Calculated properties

Task: estimate the r2SCAN+U result for aluminum chromium vanadium oxide (AlCrV2O6) (space group R3).
Answer: Cr local moment -2.35 μ_B